Simulation summary

At the r²SCAN + T-matrix and Boltzmann transport level, a Co(C) center in 4H-silicon carbide in P6_3mc, hexagonal (polytype 4H, site C(k), defect charge +1, Co relaxed off-site (akin to interstitial + adjacent vacancy), scattering by free carriers excluded, direction-averaged) (remark: this method missed its lab check on dopants that give free carriers; the defect's scattering is probably a little low; rough, as it's largely extrapolated to long waves) shows a lattice thermal conductivity at room temperature for a defect concentration of 1 × 10²¹ cm⁻³ of 47.4 W/(m K).